[DFT-r2SCAN] ZrNiC [P-62m]: elastic modulus c11 = 331 GPa, elastic modulus c12 = 197 GPa, elastic modulus c13 = 170 GPa, elastic modulus c33 = 388 GPa, elastic modulus c44 = 122 GPa
[r2SCAN+U] Ca2CrNbO6 [P21/c]: elastic modulus c46 = -0.8 GPa
[r2SCAN+rVV10] Sr₂AuP₂ [C2/m]: elastic modulus c11 = 106 GPa, elastic modulus c12 = 27.5 GPa, elastic modulus c13 = 46.6 GPa, elastic modulus c22 = 145 GPa, elastic modulus c23 = 39.6 GPa, elastic modulus c33 = 99.4 GPa
[DFT-r2SCAN] BaSr2Al5 [P63/mmc]: elastic modulus c11 = 84.5 GPa, elastic modulus c12 = 18.7 GPa, elastic modulus c13 = 22.3 GPa, elastic modulus c33 = 76.5 GPa, elastic modulus c44 = 27.7 GPa
[DFT-r2SCAN] CaPt₃Si₂ [C2/m]: elastic modulus c44 = 75.9 GPa, elastic modulus c55 = 55.3 GPa, elastic modulus c66 = 71.2 GPa, elastic modulus c15 = 9.9 GPa, elastic modulus c25 = -4.6 GPa, elastic modulus c35 = -18.8 GPa
[DFT-r2SCAN] CsRbZnSn [P2₁/m]: elastic modulus c46 = 2.1 GPa
[r2SCAN+rVV10] AgInSnTe₄ [I-4]: elastic modulus c16 = 0.1 GPa
[DFT-r2SCAN] W₂AlSi₃ [P4mm]: elastic modulus c11 = 323 GPa, elastic modulus c12 = 189 GPa, elastic modulus c13 = 116 GPa, elastic modulus c33 = 467 GPa, elastic modulus c44 = 214 GPa, elastic modulus c66 = 211 GPa
[DFT-r2SCAN] Rb₆Ge₂O₇ [P2₁/c]: elastic modulus c44 = 20.6 GPa, elastic modulus c55 = 16.8 GPa, elastic modulus c66 = 18.3 GPa, elastic modulus c15 = 0.6 GPa, elastic modulus c25 = 2.7 GPa, elastic modulus c35 = -0.6 GPa
[r2SCAN+rVV10] BaPdZnSb2 [P4/nmm]: elastic modulus c11 = 99.3 GPa, elastic modulus c12 = 49.3 GPa, elastic modulus c13 = 52.7 GPa, elastic modulus c33 = 91.5 GPa, elastic modulus c44 = 39.3 GPa, elastic modulus c66 = 30.3 GPa
[DFT-r2SCAN] CaLaY₄ [C2/m]: elastic modulus c44 = 21.3 GPa, elastic modulus c55 = 18.3 GPa, elastic modulus c66 = 21.4 GPa, elastic modulus c15 = 3.6 GPa, elastic modulus c25 = -5.6 GPa, elastic modulus c35 = 1.6 GPa
[DFT-r2SCAN] Sc₄PtZn₃ [Pmmm]: elastic modulus c11 = 142 GPa, elastic modulus c12 = 74.5 GPa, elastic modulus c13 = 76.9 GPa, elastic modulus c22 = 173 GPa, elastic modulus c23 = 31.2 GPa, elastic modulus c33 = 177 GPa
[r2SCAN+rVV10] Ba₂VSe₅ [Cm]: elastic modulus c46 = 1.6 GPa
[DFT-r2SCAN] Ti2Rh9Ir [P4/mmm]: elastic modulus c11 = 420 GPa, elastic modulus c12 = 197 GPa, elastic modulus c13 = 190 GPa, elastic modulus c33 = 418 GPa, elastic modulus c44 = 187 GPa, elastic modulus c66 = 186 GPa
[r2SCAN+rVV10] La₅BiSe₄ [Immm]: elastic modulus c11 = 116 GPa, elastic modulus c12 = 17.8 GPa, elastic modulus c13 = 75.8 GPa, elastic modulus c22 = 171 GPa, elastic modulus c23 = 17.8 GPa, elastic modulus c33 = 115 GPa
[DFT-r2SCAN] SrLa₂TeO₇ [P2₁/c]: elastic modulus c46 = -7.1 GPa